Relaxed structures from a DFT study of C on Hf's site near the interface of amorphous HfO2 on amorphous InGaZn4O7

They can include metastable forms and reference structures, such as a clean host or a free molecule. Learned potentials proposed many of the starting structures, and made any amorphous part.

A periodic cell (CGa22Hf79In22O314Zn88), relaxed in HSE06:
526
Lattice="11 11 0 -11 11 0 0 0 26.5684" pbc="T T T"
O -6.595 8.614 0.102
O 4.398 8.61 0.118
O -0.047 7.112 0.547
O 2.951 6.478 0.645
O 2.955 17.48 0.645
O -0.048 18.115 0.55
In 1.476 2.517 0.837
In 1.487 13.517 0.844
O -4.213 8.971 0.895
O 6.778 8.963 0.907
O -1.274 9.496 0.878
O -1.282 20.5 0.874
Zn 0.165 10.792 1.046
Zn 0.166 21.788 1.045
Zn -3.654 7.104 1.104
Zn -3.652 18.094 1.111
O -4.821 5.543 1.315
O -4.837 16.54 1.308
Zn -8.134 8.383 1.386
Zn 2.868 8.374 1.419
Zn -5.092 12.794 1.415
Zn 5.901 12.791 1.427
O 1.297 4.476 1.454
O -9.128 9.974 1.489
O 1.874 9.972 1.467
O -5.832 10.983 1.481
O 5.168 10.975 1.513
O 1.313 15.476 1.465
In -3.002 10.512 1.552
In 7.988 10.5 1.578
Zn 4.422 17.012 1.945
O -0.132 1.588 2.006
Zn 4.417 6.021 1.963
O -0.124 12.591 2.008
Zn -0.829 7.914 2.181
Zn -7.666 11.078 2.151
Zn 3.325 11.07 2.164
Zn -0.832 18.921 2.187
O -3.173 12.437 2.259
O 7.819 12.427 2.291
Zn 5.551 9.144 2.497
Zn -5.448 9.19 2.478
O -8.37 12.874 2.463
O 2.634 12.874 2.473
O -5.61 14.22 2.587
O 5.388 14.244 2.573
O -2.108 4.109 2.712
Zn -4.085 4.369 2.713
Ga -1.693 13.368 2.745
O -2.116 15.124 2.672
Zn -4.095 15.36 2.698
Ga -1.695 2.349 2.772
O -2.567 7.235 2.784
O -6.736 7.828 2.815
O -2.568 18.245 2.78
O 4.237 7.813 2.858
Zn 1.477 5.171 3.203
Zn 1.491 16.18 3.214
O 3.456 5.429 3.615
O -3.934 9.966 3.559
O 7.053 9.952 3.571
O 3.47 16.458 3.626
O 0.122 17.494 3.646
Zn 0.991 1.851 3.701
O 0.116 6.495 3.671
Zn 0.991 12.858 3.716
In -7.261 14.209 3.745
In 3.744 14.221 3.742
O -0.733 9.162 3.911
O -0.705 20.164 3.912
O -6.976 10.552 3.984
O 3.982 10.583 4.014
In -1.963 5.703 4.138
In -1.977 16.706 4.112
O 1.73 3.534 4.431
Zn -2.784 8.668 4.414
Zn -5.191 11.226 4.417
Zn 5.781 11.228 4.383
O 1.741 14.539 4.431
O -1.022 1.861 4.502
Zn 8.236 8.715 4.49
O -1.037 12.884 4.478
Ga 3.71 18.128 4.505
O -3.92 4.888 4.633
Ga 3.635 7.07 4.572
O 2.191 8.349 4.589
O -3.93 15.864 4.619
O 2.223 19.336 4.628
Zn -0.857 10.945 4.692
Zn 10.174 10.926 4.748
Ga 0.403 7.945 4.779
Ga 0.426 18.927 4.759
O -5.989 13.06 5.049
O 5.03 13.087 5.034
O -9.693 11.31 5.07
O 1.274 11.301 5.086
Ga -8.234 10.045 5.158
Ga 2.737 10.032 5.176
Zn -4.648 14.357 5.506
Zn 6.385 14.366 5.517
O -2.726 7.199 5.675
O -5.938 7.412 5.696
O 5.039 7.393 5.703
O -2.76 18.174 5.663
O -0.991 15.936 5.834
Zn 1.038 4.695 5.912
O -0.971 4.964 5.876
Zn 1.002 15.65 5.92
Zn -1.426 3.053 6.097
Zn -4.479 6.153 6.101
O 8.88 10.342 6.076
O -2.095 10.46 6.085
Zn -1.454 14.046 6.085
Zn -4.502 17.132 6.071
O 2.355 6.088 6.301
O 6.013 10.85 6.37
O -4.934 10.864 6.405
O 2.281 17.012 6.404
O 0.022 18.872 6.535
Ga 1.195 1.371 6.616
O 0.074 7.945 6.578
Ga 1.195 12.321 6.654
O 7.785 13.401 6.713
Zn -5.637 9.01 6.772
Zn 5.37 8.985 6.758
Zn -6.307 12.271 6.796
Zn 4.691 12.32 6.769
O -3.243 13.443 6.753
O 0.47 3.012 6.913
O 3.301 9.498 6.885
O -7.614 9.612 6.859
Ga 7.705 11.487 6.91
O 0.44 13.95 6.916
O -5.669 15.509 6.902
O 5.363 15.526 6.907
Ga -3.283 11.539 6.992
In -1.547 6.575 7.338
Zn -0.86 9.585 7.326
In -1.576 17.538 7.303
O 2.872 12.122 7.383
O -8.151 12.182 7.382
Zn -0.77 20.525 7.362
Zn 3.689 5.308 7.499
Zn 1.994 7.664 7.55
Zn 3.691 16.274 7.501
O 0.018 0.344 7.598
Zn 1.874 18.526 7.61
O 0.189 11.23 7.742
O -3.385 5.564 8.024
O -3.4 16.512 7.999
O -4.689 8.372 8.39
O 6.358 8.35 8.368
Ga -8.361 10.447 8.43
In -4.449 14.655 8.436
Ga 2.679 10.457 8.476
O -5.751 13.005 8.517
O 5.259 13.037 8.507
In 6.572 14.697 8.459
Zn 0.574 3.886 8.719
O -1.65 8.401 8.705
O 7.701 11.253 8.717
Zn 0.663 14.866 8.703
O -0.367 16.513 8.696
O -1.602 19.351 8.744
O 1.352 20.103 8.651
O -0.343 5.592 8.769
O -3.016 11.288 8.769
O 2.551 4.162 8.933
O 3.518 6.889 8.876
O 1.53 9.048 8.884
O 2.624 15.122 8.919
O 3.458 17.9 8.915
Zn 3.35 13.339 9.222
Zn -7.755 13.357 9.171
Ga 0.153 0.915 9.348
Zn -6.411 8.387 9.493
Zn 4.646 8.373 9.46
Ga 0.292 11.904 9.463
O 4.234 10.268 9.589
Zn 5.806 11.521 9.57
In -4.284 17.468 9.604
In -4.243 6.5 9.668
O -6.941 10.24 9.654
O -9.05 11.77 9.711
O -0.433 2.572 9.754
In -3.369 9.433 9.759
In 7.77 9.354 9.801
O 2.104 11.783 9.823
O -0.268 13.574 9.812
Zn -5.606 11.7 9.946
O -5.685 15.915 10.065
O 5.38 15.911 10.053
In -0.124 8.889 10.18
O 10.052 10.832 10.286
In -0.025 19.896 10.274
Zn -2.83 12.395 10.41
Zn 8.323 12.374 10.404
O 7.387 14.125 10.412
O -3.699 14.159 10.441
Ga -0.767 16.864 10.425
In 3.276 5.506 10.454
Ga -0.698 5.908 10.524
O -0.719 10.829 10.474
In 3.324 16.473 10.461
O -2.55 6.113 10.926
O -4.993 8.022 10.886
O 6.066 7.995 10.865
O -2.599 17.122 10.872
O -6.928 13.025 10.987
O 0.518 18.019 11.003
O 0.522 7.163 11.062
O -4.194 11.034 11.059
O 6.966 10.997 11.076
O 4.09 13.125 11.07
O -2.162 8.911 11.432
Zn -5.515 14.382 11.384
Zn 5.611 14.35 11.389
In 3.4 11.015 11.534
O -2.028 19.859 11.514
Zn -2.506 4.239 11.637
In -8.03 11.047 11.576
Zn -0.119 2.574 11.724
O -0.491 4.508 11.718
O -9.487 9.576 11.674
Zn -2.635 15.29 11.66
O -0.64 15.537 11.723
Zn -0.242 13.62 11.76
O 1.715 9.874 12.01
Zn 2.08 18.834 12.048
O 3.709 6.91 12.101
Zn 2.029 8.008 12.147
O 2.277 15.616 12.085
O 3.743 17.833 12.147
O 2.368 4.555 12.154
Zn -1.567 10.617 12.214
Zn 9.537 10.632 12.194
O -1.949 12.609 12.251
O 9.167 12.626 12.282
O 1.255 1.423 12.425
Zn 2.746 13.689 12.41
Zn -2.755 7.451 12.543
Zn -2.708 18.373 12.534
Ga -5.896 8.028 12.58
Ga 5.183 7.971 12.555
O -6.452 9.811 12.579
O 4.774 9.765 12.599
Zn -8.26 13.677 12.602
Zn -4.722 10.795 12.911
Zn 6.431 10.808 12.923
O 1.017 12.877 12.993
Zn 0.543 16.476 13.024
Zn 0.668 5.308 13.19
O -5.964 14.992 13.223
O 5.186 15.032 13.187
O 6.516 7.005 13.431
O -4.529 7.096 13.441
Zn 3.539 5.343 13.545
O 3.759 11.975 13.475
O -7.204 12.095 13.478
O -2.786 4.121 13.558
O -2.875 15.133 13.591
Zn 3.518 16.138 13.607
Zn 1.063 10.898 13.679
O 1.387 18.19 13.738
O 1.406 7.16 13.755
O -4.425 12.619 13.813
O 6.582 12.633 13.768
Ga -2.706 13.296 13.834
Ga 8.319 13.292 13.826
O -1.56 6.771 13.909
O -0.796 10 13.862
O -1.433 17.739 13.893
O -0.733 21.115 13.892
Zn -4.465 5.131 13.971
Zn -10.099 11.344 14.004
Zn -4.582 16.053 14.108
Zn -0.262 8.123 14.282
O -3.874 9.638 14.262
O 7.207 9.595 14.296
Zn -0.224 19.24 14.261
O 2.98 14.241 14.4
Zn 4.097 10.309 14.612
Zn -7.005 10.353 14.601
O -0.061 15.319 14.63
O 2.777 3.095 14.721
O -0.009 4.473 14.734
O -6.562 8.322 14.732
Hf -6.098 13.244 14.726
Hf 4.845 13.27 14.669
O 4.534 8.259 14.754
O 2.201 9.795 14.929
O -8.946 10.04 15.012
Hf 1.159 13.746 14.989
O 9.254 12.477 15.168
O -1.696 12.563 15.169
Hf -1.632 5.283 15.32
Hf -2.274 10.365 15.343
Hf -1.701 16.318 15.338
O 3.152 5.83 15.376
Hf 2.551 7.789 15.397
Hf 8.775 10.372 15.393
O 3.079 16.818 15.45
Hf 2.559 18.728 15.352
O 1.096 1.798 15.469
Hf -4.494 7.872 15.512
Hf 6.537 7.918 15.482
C 1.92 2.719 15.609
O -3.766 5.933 15.622
O 0.969 11.922 15.617
O -3.713 16.978 15.665
O 4.838 11.716 16.017
O 5.096 14.798 16.046
O -5.77 14.861 15.981
O 0.627 7.992 16.137
O -2.572 8.416 16.115
O -6.215 11.726 16.055
O 0.653 18.964 16.129
O -2.486 19.406 16.137
O -2.784 3.811 16.227
O -2.756 14.821 16.256
O -0.771 10.05 16.597
O 7.6 11.429 16.645
O -3.452 11.495 16.557
O -0.625 21.091 16.566
O 2.023 3.323 16.758
O 1.853 14.361 16.819
Hf 1.285 10.318 16.865
O 5.257 6.457 17.048
O -5.658 6.558 17.007
O -5.136 9.097 17.021
O 5.898 9.061 17.033
Hf -9.619 10.159 17.005
Hf 3.579 4.867 17.113
Hf 3.41 15.673 17.139
O -1.155 17.061 17.128
O -1.203 6.087 17.184
O -8.104 8.738 17.173
O 2.884 8.779 17.205
Hf -2.236 13.095 17.209
Hf 8.785 13.124 17.167
Hf -4.387 4.727 17.344
Hf -0.942 8.086 17.428
Hf -4.329 15.727 17.408
Hf -0.903 19.051 17.436
Hf -5.131 11.059 17.687
Hf 5.865 11.08 17.689
O -9.097 11.78 17.93
O -0.713 3.549 18.04
O 1.946 11.718 18.085
O -0.73 14.54 18.076
Hf -6.519 7.905 18.193
Hf 4.468 7.959 18.188
O -0.887 1.052 18.336
O -0.848 12.055 18.299
O 7.256 13.803 18.285
O -3.726 13.86 18.328
O 2.989 6.285 18.376
O 2.994 17.24 18.374
Hf 0.854 2.336 18.542
Hf 0.919 13.325 18.52
O -6.062 15.24 18.495
O 4.897 15.261 18.505
O 0.292 9.414 18.637
O 0.376 20.328 18.645
O -3.346 5.798 18.759
O -3.288 16.854 18.759
O -2.262 8.666 18.918
O -2.208 19.66 18.931
O -6.305 9.88 18.958
O 4.711 9.899 18.954
O -3.517 11.265 19.028
O 7.424 11.208 19.101
O 2.294 3.811 19.171
Hf -1.454 5.135 19.179
O -5.911 12.475 19.203
O 5.094 12.495 19.216
O 2.324 14.805 19.233
Hf -1.41 16.121 19.216
O 0.335 6.879 19.386
O 0.297 17.82 19.372
Hf -1.636 10.606 19.567
Hf 9.307 10.616 19.602
O -5.375 7.429 19.841
O 5.634 7.445 19.832
Hf 1.83 5.665 20.12
Hf -6.833 14.214 20.065
Hf 4.189 14.234 20.092
Hf 1.85 16.663 20.12
O -2.351 3.615 20.335
Hf -3.343 7.688 20.297
Hf 7.667 7.687 20.299
Hf -3.796 12.98 20.319
Hf 7.188 12.982 20.293
Hf 1.055 8.754 20.36
O -2.349 14.645 20.384
Hf 1.055 19.743 20.421
O 0.601 1.985 20.506
O -8.63 10.314 20.534
O 0.627 12.991 20.517
O 2.393 10.301 20.572
Hf -6.653 10.959 20.558
Hf 4.348 10.975 20.561
O -0.07 4.669 20.727
O 2.737 7.563 20.688
O 2.732 18.566 20.68
O -2.017 12.123 20.837
O -0.054 15.655 20.757
O -2.014 6.401 20.92
O 8.949 12.117 20.871
O -2.017 17.402 20.952
O -0.128 10.328 21.052
O -7.691 12.655 21.149
O -5.125 14.393 21.097
O 5.902 14.41 21.109
O -0.142 21.327 21.051
O 3.552 4.947 21.187
O 3.325 12.664 21.175
O 3.575 15.986 21.216
O -2.648 9.508 21.285
O 8.345 9.508 21.298
O -4.851 11.509 21.425
O 6.134 11.538 21.459
Hf -1.029 2.741 21.579
Hf -0.99 13.732 21.569
Hf -6.309 7.374 21.686
Hf 4.693 7.391 21.673
Hf -9.434 11.706 21.834
Hf 1.577 11.706 21.837
O -6.294 9.436 21.892
O 4.712 9.445 21.893
O -0.042 7.977 22.065
O -0.056 18.968 22.086
O -4.291 7.98 22.156
O 6.709 7.985 22.163
O 1.399 5.915 22.32
O 1.398 16.922 22.333
Hf -0.781 5.897 22.466
Hf -0.788 16.88 22.486
O 5.745 5.877 22.621
O -3.161 13.524 22.649
O -5.244 5.883 22.651
Hf -4.4 10.033 22.707
Hf 6.586 10.046 22.722
O 7.883 13.559 22.672
O -0.162 1.147 22.942
Hf -1.107 9.855 22.851
O -0.16 12.146 22.943
Hf -1.121 20.856 22.859
O 1.733 3.232 22.956
O -9.374 9.706 22.984
O 1.614 9.723 23.013
O 1.726 14.242 22.964
Hf -4.466 15.062 22.954
Hf 6.542 15.064 22.97
Hf 2.95 4.657 23.142
O -0.695 3.944 23.194
O -0.709 14.929 23.206
Hf 2.946 15.661 23.158
O -2.716 5.489 23.429
O 3.576 7.268 23.364
Hf 1.552 7.705 23.443
O -2.726 16.487 23.439
O 3.568 18.269 23.371
O -2.715 10.878 23.547
Hf 1.535 18.693 23.471
O 8.282 10.887 23.56
O -6.378 14.474 23.623
O 4.623 14.476 23.63
O -2.155 8.26 23.782
O -8.626 11.974 23.76
O 2.367 11.982 23.78
O -2.168 19.273 23.798
Hf -3.882 7.075 24.098
Hf -3.89 18.076 24.095
O -5.269 11.589 24.223
O 5.737 11.593 24.238
Hf 0.538 2.463 24.486
O -0.027 6.725 24.472
O -4.929 8.888 24.486
O 6.058 8.892 24.498
Hf 0.535 13.458 24.491
O -0.045 17.715 24.485
Hf -3.245 12.5 24.636
O -0.224 9.677 24.749
Hf 7.758 12.502 24.661
O -0.209 20.659 24.737
Hf -6.935 12.874 24.846
Zn -1.858 4.134 24.885
O 2.468 5.663 24.857
Hf 4.063 12.874 24.852
O -3.823 14.569 24.947
Zn -1.866 15.128 24.899
O 2.451 16.678 24.862
Hf -9.155 10.429 24.984
Hf 1.842 10.427 25
O 7.184 14.573 24.964
O -1.455 2.098 25.105
O -1.462 13.093 25.1
O 5.599 6.114 25.24
O -5.396 6.114 25.254
O 2.152 8.405 25.264
O 2.154 19.413 25.275
Hf -7.086 7.151 25.464
Hf 3.909 7.154 25.465
O 2.399 2.892 25.579
Hf -1.14 8.095 25.641
O 2.402 13.905 25.584
O -0.005 4.103 25.727
O -7.332 11.017 25.739
O 3.671 11.019 25.75
O -0.012 15.099 25.741
Hf -1.153 19.097 25.653
O -2.801 6.997 25.906
O -2.809 17.994 25.909
O 0.825 0.876 26.035
Hf -5.43 10.182 26.045
O 0.825 11.886 26.044
Hf 5.566 10.178 26.065
Zn -5.09 15.399 26.249
O -3.704 11.376 26.29
O 7.296 11.378 26.313
Zn 5.915 15.395 26.264
Hf 1.094 5.643 26.391
O -5.885 13.598 26.361
O 5.117 13.595 26.368
Hf 1.086 16.638 26.404
